Calculated properties

Compound & Case & Method & Remark & Reaction enthalpy at 298 K [kJ/mol] \\
\hline
gas-phase reaction AlH2(MeCp) → AlH + cyclo[C(CH3)CHCH2CHCH] & - & optB88-vdW//PBE0-D3(BJ) & not checked against measurements & 189.2 \\
gas-phase protolysis Ir(acac)(cod) + HI → Ir(cod)I + Hacac & Hacac: acetylacetone (enol), acac: acetylacetonate, cod: 1,5-cyclooctadiene & PBE0-D3(BJ)//ωB97X-D3(BJ) & the same calculation in ωB97M-V missed its lab check on transition metals' reaction enthalpies & 28.5 \\